{"formula": "ScAsS", "sg": "Pnma", "xc": "DFT (r2SCAN)", "average volume per atom [Å³/atom]": 19.7}
{"formula": "VAs2O6", "sg": "P-31m", "xc": "r²SCAN+U", "average volume per atom [Å³/atom]": 10.2}
{"formula": "chalcopyrite zinc tin phosphide", "sg": "I-42d", "xc": "DFT (r2SCAN)", "average volume per atom [Å³/atom]": 22.6}
{"formula": "Ca2RhSi", "sg": "P21/m", "xc": "DFT (r2SCAN)", "average volume per atom [Å³/atom]": 25.0}